DFT results

| Crystal | Case | Theory | Remark | Minimum energy thermochemically required for the reaction at 0 K [eV] |
|---|---|---|---|---|
| the gas-phase dissociative electron attachment e⁻ + Fe(CO)3(NMe3) → Fe(CO)3⁻ + NMe3 | - | ωB97M-V//ωB97X-D3(BJ) | not checked against measurements; a ground state's spin is unsure | -0.02 |
| gas-phase dissociative ionization e⁻ + MoMe(CO)3 → MoMe(CO)2⁺ + CO + 2 e⁻ | - | B2GP-PLYP-D3(BJ)//ωB97X-D3(BJ) | not checked against measurements | 9.07 |
| gas-phase dissociative electron attachment e⁻ + TaF4(OSiMe3) → TaF3(OSiMe3)⁻ + F | - | r2SCAN-D4//ωB97X-D3(BJ) | not checked against measurements | 4.86 |
| gas-phase DI channel e⁻ + CH₃CF=CH₂ → 2e⁻ + CH₃CCH₂ + F⁺ | parent molecule: 2-fluoropropene | CCSD(T)//ωB97X-D3(BJ) | - | 22.63 |
| gas-phase dissociative electron attachment e⁻ + TaCl(OMe) → Ta(OMe)⁻ + Cl | - | B2GP-PLYP-D3(BJ)//ωB97X-D3(BJ) | not checked against measurements; a ground state's spin is unsure | 5.22 |
| the gas-phase dissociative ionization e⁻ + InBrI → InBr⁺ + I + 2 e⁻ | - | ωB97M-V//ωB97X-D3(BJ) | not checked against measurements | 10.04 |
| dipolar dissociation (DD) channel e⁻ + PH₂(NH₂) → [NH₂]⁻ + [PH₂]⁺ + e⁻ (gas phase) | - | CCSD(T)//ωB97X-D3(BJ) | not checked against measurements | 12.23 |
| dissociative electron ionisation of an isolated AlOF₂ molecule into AlOF⁺, atomic fluorine and 2 outgoing electrons | - | CCSD(T)//ωB97X-D3(BJ) | not checked against measurements | 15.29 |
| the gas-phase ion-pair formation e⁻ + SO(OH) → S(OH)⁺ + O⁻ + e⁻ | - | B2GP-PLYP-D3(BJ)//ωB97X-D3(BJ) | not checked against measurements | 12.85 |
| electron-attachment-induced fragmentation of vapor-phase InCl₂(NH₂) into InCl(NH₂)⁻ and neutral Cl | - | r2SCAN-D4//ωB97X-D3(BJ) | not checked against measurements | 1.31 |
| gas-phase dissociative electron attachment e⁻ + Nb(NtBu)H2 → Nb(NtBu)H⁻ + H | - | CCSD(T)//ωB97X-D3(BJ) | not checked against measurements; some of this molecule's thresholds have a large triples correction; a ground state's spin is unsure | 2.21 |
| gas-phase ion-pair formation e⁻ + AsCl2(NEtMe) → AsCl(NEtMe)⁺ + Cl⁻ + e⁻ | - | B2GP-PLYP-D3(BJ)//ωB97X-D3(BJ) | not checked against measurements | 6.41 |
| electron-attachment-induced cleavage of vapor-phase SeOCl into neutral SeO and the atomic chlorine anion | - | PBE0-D3(BJ)//ωB97X-D3(BJ) | not checked against measurements | -1.15 |
| gas-phase dissociative electron attachment e⁻ + AlMe2(CH2tBu) → AlMe(CH2tBu)⁻ + CH3 | - | B2GP-PLYP-D3(BJ)//ωB97X-D3(BJ) | not checked against measurements | 2.54 |
| the gas-phase ion-pair formation e⁻ + Ru(CO)3(tBu-dad) → Ru(CO)3⁻ + tBu-dad⁺ + e⁻ | tBu-dad: 1,4-di-tert-butyl-1,4-diazabutadiene | PBE0-D3(BJ)//ωB97X-D3(BJ) | not checked against measurements | 9.06 |
| the gas-phase dissociative ionization e⁻ + GeHBr2 → GeHBr + Br⁺ + 2 e⁻ | - | r2SCAN-D4//ωB97X-D3(BJ) | not checked against measurements | 14.09 |
| electron-attachment-induced cleavage of vapor-phase AlHBr₂ into neutral AlHBr and the atomic bromine anion | - | CCSD(T)//ωB97X-D3(BJ) | not checked against measurements | 1.05 |
| the gas-phase ion-pair formation e⁻ + ZrCl(OMe) → ZrCl⁺ + OCH3⁻ + e⁻ | - | CCSD(T)//ωB97X-D3(BJ) | not checked against measurements; a ground state's spin is unsure | 10.39 |
| gas-phase dissociative electron attachment e⁻ + HfMe(OMe) → HfMe⁻ + OCH3 | - | PBE0-D3(BJ)//ωB97X-D3(BJ) | not checked against measurements | 4.77 |
| H⁺ fragment ion production via e⁻ + CH₂NH₂ → NH₂CH + H⁺ + 2e⁻ in the gas phase | parent molecule: aminomethyl radical | r2SCAN-D4//ωB97X-D3(BJ) | not checked against measurements | 16.94 |
| gas-phase dissociative electron attachment e⁻ + FeCpH(CO)2 → FeCp(CO)2⁻ + H | - | r2SCAN-D4//ωB97X-D3(BJ) | not checked against measurements; the double hybrid and the other functionals disagree | 1.29 |
| gas-phase dissociative ionization e⁻ + RhCp(CO)(PMe3) → RhCp(PMe3)⁺ + CO + 2 e⁻ | - | ωB97M-V//ωB97X-D3(BJ) | not checked against measurements | 8.01 |
| electron-induced dipolar dissociation of gaseous RhO(OH) into O⁻ and Rh(OH)⁺ | - | CCSD(T)//ωB97X-D3(BJ) | not checked against measurements; some of this molecule's thresholds have a large triples correction; a ground state's spin is unsure | 11.31 |
| dissociative electron ionisation of an isolated CH₂Br₂ molecule into CH₂Br⁺, atomic bromine and 2 outgoing electrons | - | PBE0-D3(BJ)//ωB97X-D3(BJ) | - | 11.43 |
| gas-phase dissociative electron attachment e⁻ + GaMe2(OSiMe3) → GaMe2 + OSiMe3⁻ | - | ωB97M-V//ωB97X-D3(BJ) | not checked against measurements | 1.94 |
| dissociative electron attachment to gas-phase N₂H₂ yielding NH⁻ + NH | parent molecule: diazene | ωB97M-V//ωB97X-D3(BJ) | not checked against measurements | 4.93 |
| gas-phase dissociative electron attachment e⁻ + Sn(NHMe)4 → Sn(NHMe)3 + NHMe⁻ | - | r2SCAN-D4//ωB97X-D3(BJ) | not checked against measurements | 2.02 |
| the gas-phase ion-pair formation e⁻ + InMe(PH3) → In(PH3)⁺ + CH3⁻ + e⁻ | - | CCSD(T)//ωB97X-D3(BJ) | not checked against measurements | 7.41 |
| gas-phase dissociative ionization e⁻ + Si(OH)(OEt)2 → Si(OEt)2 + OH⁺ + 2 e⁻ | - | B2GP-PLYP-D3(BJ)//ωB97X-D3(BJ) | not checked against measurements | 16.30 |
| gas-phase ion-pair formation e⁻ + BMe2(OSiH3) → BMe2⁺ + SiH3O⁻ + e⁻ | - | r2SCAN-D4//ωB97X-D3(BJ) | not checked against measurements | 9.10 |
| F⁺ fragment ion production via e⁻ + NbOF → NbO + F⁺ + 2e⁻ in the gas phase | - | ωB97M-V//ωB97X-D3(BJ) | not checked against measurements | 23.29 |
| dipolar dissociation (DD) channel e⁻ + Ru(O₂CH)₃ → [O₂CH]⁻ + [Ru(O₂CH)₂]⁺ + e⁻ (gas phase) | - | PBE0-D3(BJ)//ωB97X-D3(BJ) | not checked against measurements | 8.32 |